At the DFT (r2SCAN) level, the H_i–C_O pair in baddeleyite-type hafnium dioxide (charge +1, on the O site with 3 Hf at 2.04 to 2.14 Å, atom: C with 1 H at 1.09 Å, 1 O at 1.53 Å and 3 Hf at 2.18 to 2.84 Å, part of the defect) shows a ground-state partial charge on carbon from Bader analysis of -0.51 e.
According to r²SCAN on r²SCAN+rVV10 geometries, a C atom (bonded to 3 H and Si; one of 3 alike) of intact adsorbed SiMe3(NMe2) on clean TiN(100) (coverage 0.86 × 10¹⁴ cm⁻²) (remark: the hole is probably overscreened in this small cell) has a Bader charge of C with the core hole (hole charge included) of -1.50 e and an adsorbate Bader electron gain in the core-hole state (overstates charge transfer) of 0.56.
According to r²SCAN on r²SCAN+rVV10 geometries, a C atom (in C9H24HfN3; bonded to 3 H and C; one of 3 alike) of the adsorbed product of the step Hf(NEtMe)4 → Hf(NEtMe)3* + NEtMe* on clean m-ZrO2(-111) (coverage 0.75 × 10¹⁴ cm⁻²) (remark: the product may have lower forms) has an initial-state Bader charge of C (no core hole) of -0.04 e, a Bader charge of C with the core hole (hole charge included) of -1.09 e, an adsorbate Bader electron gain in the core-hole state (overstates charge transfer) of 0.18 and a max–min spread in initial-state C 1s chemical shifts among like atoms of 0.28 eV.
At the r²SCAN on r²SCAN+rVV10 geometries level, a C atom (bonded to 3 H and Si; one of 2 alike) of intact adsorbed SiMe2(NMe2)2 on adsorbate-free Mo(110) (coverage 0.89 × 10¹⁴ cm⁻²) (remark: at best metastable, as a reacted form is lower; the hole is probably overscreened in this small cell) shows a Bader charge of C with the core hole (hole charge included) of -1.46 e and an adsorbate Bader electron gain in the core-hole state (overstates charge transfer) of 0.49.
According to r²SCAN on r²SCAN+rVV10 geometries, a C atom (bonded to N and 3 C) of intact adsorbed tBuNH2 on adsorbate-free Ru(0001) (coverage 0.99 × 10¹⁴ cm⁻²) has an initial-state Bader charge of C (no core hole) of 0.35 e, a Bader charge of C with the core hole (hole charge included) of -0.73 e and an adsorbate Bader electron gain in the core-hole state (overstates charge transfer) of 0.41.
At the r²SCAN on r²SCAN+rVV10 geometries level, a C atom (bonded to 3 H and Si; one of 3 alike) of intact adsorbed SiMe3Cl on bare Rh(111) (coverage 1.01 per nm²) (remark: at best metastable, as a reacted form is lower) shows an initial-state Bader charge of C (no core hole) of -0.78 e and a max–min spread in initial-state C 1s chemical shifts among like atoms of 0.15 eV.
According to r²SCAN on r²SCAN+rVV10 geometries, a C atom (bonded to 3 H and C) of intact adsorbed acetic acid on clean GaN(10-10) (coverage 1.01 × 10¹⁴ cm⁻²) (remark: at best metastable, as a reacted form is lower) has an initial-state Bader charge of C (no core hole) of 0.02 e, a Bader charge of C with the core hole (hole charge included) of -1.12 e and an adsorbate Bader electron gain in the core-hole state (overstates charge transfer) of 0.25.
At the DFT (r2SCAN) level, C on O's site next to interstitial H in bixbyite In2O3 in Ia-3 (charge -1, atom: C with 1 H at 1.10 Å and 4 In at 2.15 to 2.32 Å, part of the defect) shows a ground-state partial charge on carbon from Bader analysis of -1.26 e.
At the r²SCAN on r²SCAN+rVV10 geometries level, a C atom (in a molecule with no bond to the surface; bonded to 3 C and Hf; one of 2 alike) of intact adsorbed Hf(MeCp)2Me(OMe) on (101) surface of α-cristobalite SiO2 with a single-silanol density of 4.9 nm⁻² (coverage 0.61 × 10¹⁴ cm⁻²) shows an initial-state Bader charge of C (no core hole) of -0.10 e, a Bader charge of C with the core hole (hole charge included) of -1.24 e, an adsorbate Bader electron gain in the core-hole state (overstates charge transfer) of 0.04 and a max–min spread in initial-state C 1s chemical shifts among like atoms of 0.06 eV.
At the r²SCAN on r²SCAN+rVV10 geometries level, a C atom (in C2H3O2; bonded to 2 O and C, and to La of the surface) of reacted acetic acid (split into C2H3O2 (on La) and H (on O)) on unfunctionalized (0001) face of hexagonal La2O3 (coverage 0.83 × 10¹⁴ cm⁻²) (remark: other products may be lower; a little less sure, as it converged slowly) shows a Bader charge of C with the core hole (hole charge included) of 0.43 e and an adsorbate Bader electron gain in the core-hole state (overstates charge transfer) of 0.22.
According to r²SCAN on r²SCAN+rVV10 geometries, a C atom (in CO; bonded to O, and to Al of the surface) of the adsorbed product of the step Mo(CO)6 → Mo(CO)5* + CO* on bare Al(111) (coverage 0.91 per nm²) (remark: the product may have lower forms) has an initial-state Bader charge of C (no core hole) of 0.66 e, a Bader charge of C with the core hole (hole charge included) of 0.00 e and an adsorbate Bader electron gain in the core-hole state (overstates charge transfer) of 1.11.
At the r²SCAN on r²SCAN+rVV10 geometries level, a C atom (bonded to 3 H and C; one of 6 alike) of gaseous tris(acetylacetonato)iridium (Ir(acac)3) (isolated gas-phase molecule) shows an initial-state Bader charge of C (no core hole) of 0.05 e and a Bader charge of C with the core hole (hole charge included) of -1.12 e.